With HSE06 ΔSCF on r2SCAN+rVV10 geometries, we obtain for a surface Zn atom (bonded to O and 2 F, and to 2 F of the adsorbate; 2.7 Å below the adsorbate-free surface's top heavy atom) beside reacted F2 (split into 2 × F (on Zn)) on fluorinated wurtzite ZnO(10-10) (F coverage 11.9 nm⁻²) (coverage 0.75 per nm²) (remark: its lab check passed, but had no case like this; the surface is metastable, as it has a lower form; its calibration, in a metal, may not carry over; other products may be lower) a Zn 2p3/2 core ionization energy (relative to the vacuum level of the surface with no adsorbate, calibrated using one experimental peak) of 1029.29 eV.